Computed values

Compound & Space group & Case & observed & Functional & Remark & Result \\
\hline
rhombohedral SrCs$_{2}$Se$_{2}$O$_{8}$ & R$\bar{3}$m, no. 166 & - & - & HSE06+BSE & - & E$_{B}$ of the lowest-lying direct exciton 1.883 eV; refractive index at λ = 589 nm from the Bethe–Salpeter equation 1.745 \\
hexagonal NiCaSi$_{2}$ & P6$_{3}$/mmc, no. 194 & -1% uniaxial strain parallel to [0001] & - & mTASK & - & calculated band gap 0.00 eV \\
CaIn2Te4 & I422 & - & - & AM05 & - & formation energy from the elements -0.63 eV/atom \\
tetragonal Zn$_{2}$SiTe$_{4}$ & I$\bar{4}$2m, no. 121 & - & - & mBEEF & - & formation energy from the elements -0.32 eV/atom \\
Ta2Re & I4/mmm & on the lattice of Ta2Cr & - & DFT-PBEsol & - & elastic stiffness c13 240.3 GPa; elastic stiffness c33 490.1 GPa; elastic stiffness c44 165.1 GPa; VRH Poisson's ratio 0.301; longitudinal acoustic velocity (polycrystalline average) 5.293 km s⁻¹; S-wave velocity of the polycrystalline material 2.823 km s⁻¹ \\
orthorhombic Cr$_{2}$TiHf$_{3}$Si$_{4}$ & Amm2, no. 38 & - & - & DFT-HSE06 & - & density of states N(E) averaged over approximately E$_{F}$ ± 0.2 eV 0.296 states/eV per atom \\
trigonal Al$_{4}$Cu$_{2}$AgIr & P3m1, no. 156 & - & - & optB88-vdW & - & density of states N(E) averaged over approximately E$_{F}$ ± 0.2 eV 0.230 states/eV per atom \\
hP12-WB$_{2}$ & - & - & - & PET-OMAD-S (machine-learned potential) & - & elastic stiffness c44 210.8 GPa; VRH Poisson's ratio 0.227; longitudinal acoustic velocity (polycrystalline average) 6.819 km s⁻¹; S-wave velocity of the polycrystalline material 4.052 km s⁻¹; Debye temperature from elastic wave velocities 640.4 K \\
monoclinic Ca$_{4}$Cs$_{4}$AsPSb$_{2}$ & C2, no. 5 & - & - & PET-OMat-S+D3(BJ) (machine-learned potential) & - & V/N 38.6 A^3/atom \\
COS & R3m & - & - & rVV10 & - & m$_{e}$* 1.43 m_0 \\
TiCrIr6 & P-6m2 & - & - & DFT-HSE06 & - & elastic stiffness c33 694.8 GPa; elastic stiffness c44 169.2 GPa; VRH Poisson's ratio 0.263; longitudinal acoustic velocity (polycrystalline average) 5.737 km s⁻¹; S-wave velocity of the polycrystalline material 3.255 km s⁻¹; Debye temperature from elastic wave velocities 450.7 K \\
tetragonal AgCu$_{2}$Zn & P4/mmm, no. 123 & - & - & OFR2 & - & calculated band gap 0.00 eV \\
tetragonal Co$_{5}$Fe$_{3}$Mn$_{2}$ & P4/mmm, no. 123 & - & - & DFT-PBEsol & doubtful & net spin moment 0.80 μ_B/atom \\
orthorhombic NiTiSc & Pnma, no. 62 & - & - & DFT-PBEsol & - & formation energy from the elements -0.37 eV/atom \\
tetragonal Au$_{2}$Hf & I4/mmm, no. 139 & pressure: 3 GPa & Au2Hf (MoSi2 type, I4/mmm) at ambient pressure: a = 3.52 Å & DFT-r2SCAN & - & lattice parameter a 3.527 Å; length of lattice vector c 8.664 Å; calculated density 17.64 g cm⁻³; ⟨d$_{NN}$⟩ 2.880 Å; shortest bond length from Hf to its first coordination sphere 2.884 Å; longest Hf bond length in the first coordination shell 2.884 Å \\
CsHP2MoO9 & P21/c & - & - & PET-OMat-S (machine-learned potential) & - & Hill-averaged shear modulus G$_{H}$ 10.73 GPa; Young's modulus E in the Hill approximation 27.28 GPa; VRH Poisson's ratio 0.272; longitudinal acoustic velocity (polycrystalline average) 3.313 km s⁻¹; S-wave velocity of the polycrystalline material 1.856 km s⁻¹; Debye temperature from elastic wave velocities 241.1 K \\
NiAg & Pmma & no spin & - & TM & doubtful: it includes the strain energy of another functional's geometry & relative energy E$_{rel}$ (FM-initialized state taken as zero) 11.40 meV per Ni atom \\
orthorhombic AlIr$_{2}$Sc$_{2}$ & Immm, no. 71 & - & - & DFT-PBEsol & - & lowest optical phonon frequency at Γ (imaginary shown as negative) 101.9 cm^-1 \\
monoclinic TiCsSe$_{2}$ & C2/c, no. 15 & (100) plane strained biaxially by -3% & - & DFT-HSE06 & - & V/N 35.2 A^3/atom \\
ZrFePd2 & I4/mmm & - & - & DFT-r2SCAN & - & elastic stiffness c12 144.9 GPa; elastic stiffness c13 124.9 GPa; elastic stiffness c33 263.8 GPa; elastic stiffness c44 79.11 GPa; largest local magnetic moment (spin contribution) 2.988 μB; VRH Poisson's ratio 0.328 \\
U3O8 & P-62m & - & - & PBEsol+U+SOC & - & net spin moment 0.10 μ_B/atom \\
orthorhombic Sn$_{7}$Ni$_{2}$La$_{3}$ & Cmmm, no. 65 & -1.6% uniaxial strain parallel to [010] & - & DFT-r2SCAN & - & V/N 24.6 A^3/atom \\
trigonal Au$_{3}$PdSb$_{6}$ & P3m1, no. 156 & - & - & PBEsol+DMFT & - & highest long-lived on-site d-electron moment in the paramagnetic (PM) phase 0.023 μB; maximum instantaneous local moment of a d shell 0.712 μB; quasiparticle mass renormalisation 1.002 \\
Co2Cu5Ni5 & C2/m & on the lattice of Co2Pt5Ni5 & - & DFT-r2SCAN & - & net spin moment 0.60 μ_B/atom \\